First-principles data

W2V5N7 in P-6m2; PET-OMat-S (machine-learned potential); lowest optical phonon at the zone centre (negative if imaginary) 68.66 cm⁻¹
Fe3Sn in Fm-3m; MACE-MPA-0 (machine-learned potential); shear modulus (Hill average) 50.45 GPa; Young's modulus (Hill average) 137.0 GPa; elastic constant C11 191.0 GPa; elastic constant C12 146.0 GPa; elastic constant C44 85.91 GPa; Poisson's ratio (Hill average) 0.358
barium iron niobate in P4/mmm, under biaxial strain of +2% in the (001) plane; DFT (PBEsol); strain normal to the (001) plane -2.122 %
ZnGeNAs in P3m1, at 2.5 GPa; DFT (PBEsol); volume 16.4 Å³ per atom
Sc4IrPtGa2 in R-3m; PET-OMat-S (machine-learned potential); bulk modulus 111 GPa
RuSi2 in Fm-3m; DFT (PBE); density 5.670 g/cm³; mean distance to the nearest neighbour 2.464 Å; lattice constant a 5.690 Å; mean distance from the Ru site to its 8 nearest neighbours 2.464 Å
Pb2HfSnO6 in P4/mmm; r2SCAN meta-GGA (remark: doubtful); hole mass (harmonic mean over directions) 1.692 m_e
Ag2CuSn in Pmn2_1, applied [001]–[100] shear of +6.75%; revPBE; density of states within about 0.2 eV of the Fermi level 0.262 states/eV per atom